Calculated properties

amorphous InGaZnO4, reaction Zn-O + NH3 → Zn-NH2 + H-O of one molecule with one Zn-O bond, at one 1.97 Å bond picked as typical, with the attacked Zn bonded to 5 O, and the leaving O to 1 Ga, 1 Zn and 1 In at angles of 99° and 126° to the bond; r²SCAN+rVV10 (remark: barely checked against measurements; a learned potential made the glass; other bonds change too; probably about 0.2 eV too low, to judge by coupled cluster on molecules; the search is unsure in glasses with a metal; the attacked bond doesn't fully break); ΔE‡ (relative to the separated gas molecule and glass): 2.01 eV
OH-terminated α-cristobalite SiO$_{2}$(101), 4.9 single SiOH/nm², reaction O-Y(MeCp)2* + O3 → O-Y(MeCp)(MeCpO3)* (oxidant's insertion; following O-H* + Y(MeCp)3 → O-Y(MeCp)2* + MeCpH; the grafted Y is bonded to one O and one OH of the surface), 1.63 nm² cell; HSE06-D3(BJ)//r²SCAN+rVV10 (remark: not checked against measurements; one determinant describes ozone poorly); relative energy of the transition state (zero = separated reactants): -0.22 eV; barrier for the reverse reaction: 1.03 eV
GeSe in non-crystalline form, reaction Ge-Ge + H2O → Ge-OH + H-Ge of one molecule with one Ge-Ge bond, at one 2.47 Å bond picked as typical, with the attacked Ge bonded to 2 Se and 2 Ge, and the leaving Ge to 2 Se and 2 Ge at angles of 91°, 102° and 151° to the bond; rev-vdW-DF2 on r²SCAN+rVV10 geometries (remark: barely checked against measurements; a learned potential made the glass; probably about 0.2 eV too low, to judge by coupled cluster on molecules); ΔE‡ (relative to the separated gas molecule and glass): 1.89 eV; activation energy E$_{a}$ from the lowest-energy pre-reaction state at the bond: 2.41 eV
amorphous Al3O3N, reaction Al-N + H2 → Al-H + H-N of one molecule with one Al-N bond, mean over 3 typical bonds; r²SCAN+rVV10 (remark: barely checked against measurements; a learned potential made the glass; probably about 0.2 eV too low, to judge by coupled cluster on molecules; the search is unsure in glasses with a metal; at some sites the attacked bond doesn't fully break); ΔE‡ (relative to the separated gas molecule and glass): 2.72 eV